Simulation summary

## tetragonal VNi2Al (P4/mmm, #123), (110) face, 3.7 Å thick
PBEsol+SOC results
average DOS within approximately ±0.2 eV of the Fermi level: 1.065 states/eV per atom
maximum local spin moment: 0.611 μB
largest orbital moment magnitude on any atom: 0.004 μB

## Sc4FeGa, slab cut parallel to the (010) plane, ca. 12 Å thick, in the ordered crystal's own setting, outermost Sc sites occupied by Hf
r²SCAN results
average DOS within approximately ±0.2 eV of the Fermi level: 0.931 states/eV per atom

## monoclinic In2Au2Sn (P2_1/m, #11), (010) face, 9.4 Å thick
r²SCAN results
remark: doubtful
average DOS within approximately ±0.2 eV of the Fermi level: 0.462 states/eV per atom

## YMn2GeSi (I4mm), (100) surface, 3.9 Å film
HSE results
remark: doubtful
average DOS within approximately ±0.2 eV of the Fermi level: 0.345 states/eV per atom

## cubic WO2 (Fm-3m, #225), (110) face, 6.9 Å thick
HSE results
average DOS within approximately ±0.2 eV of the Fermi level: 0.415 states/eV per atom

## rhombohedral Ir2PdNi (R-3m, #166), (11-20) face, 8.1 Å thick
vdW-DF-cx results
average DOS within approximately ±0.2 eV of the Fermi level: 1.582 states/eV per atom

## orthorhombic Zr3AuC (Cmcm, #63), (110) face, 6.5 Å thick
r²SCAN results
average DOS within approximately ±0.2 eV of the Fermi level: 0.640 states/eV per atom

## cubic AgCuSn (F-43m, #216), (110) face, 6.4 Å thick
GGA-PBEsol results
remark: doubtful
average DOS within approximately ±0.2 eV of the Fermi level: 0.407 states/eV per atom

## Ca5Ag4Zn, (101) film, about 7 Å thick ({510} on the underlying cubic axes), with Cu for the outermost Ag
HISS+SOC results
average DOS within approximately ±0.2 eV of the Fermi level: 0.442 states/eV per atom

## hexagonal Zr2PtPdGa2 (P-6m2, #187), (11-20) face, 8.9 Å thick
r²SCAN results
average DOS within approximately ±0.2 eV of the Fermi level: 0.762 states/eV per atom

## CoMoAs2 (P63/mmc), (10-10) surface, 8.9 Å film
r2SCAN+rVV10 results
average DOS within approximately ±0.2 eV of the Fermi level: 0.743 states/eV per atom

## rhombohedral CrNbCN (R3m, #160)
HSE results
average DOS within approximately ±0.2 eV of the Fermi level: 0.133 states/eV per atom
spin polarization ratio near the Fermi energy: -99.96 %
maximum local spin moment: 2.300 μB

## trigonal MnS2 (P-3m1, #164)
rVV10+SOC results
average DOS within approximately ±0.2 eV of the Fermi level: 0.361 states/eV per atom
maximum local spin moment: 2.848 μB
largest orbital moment magnitude on any atom: 0.002 μB
observed: MnS2 (Pa-3): ordered moment 5 μB (for Mn, 4.2 K)

## Y3PtAu2In3 (P-62m), (10-10) surface, 6.6 Å film
HSE results
remark: doubtful
average DOS within approximately ±0.2 eV of the Fermi level: 0.832 states/eV per atom

## orthorhombic NbRh (Pmma, #51), (100) face, 13.6 Å thick
LDA results
average DOS within approximately ±0.2 eV of the Fermi level: 0.750 states/eV per atom

## tetragonal PtPd3 (I4/mmm, #139)
r²SCAN results
average DOS within approximately ±0.2 eV of the Fermi level: 1.965 states/eV per atom
average vF: 2.655 10⁵ m/s